First-principles data

## In₃SeS₃ in R3̄m, no. 166
r2SCAN+rVV10 results
daylight transmittance at a film thickness of 200 nm: 2 %
negative of the ratio of the real to the imaginary part of the permittivity at 555 nm: 0.00
optical reflectivity at a wavelength of 555 nm: 29 %
difference in reflectivity between polarization directions at a wavelength of 555 nm: 2 points

## Ge3Te4 in R-3m
rev-vdW-DF2 results
total magnetic moment per atom: 0.00 μ_B/atom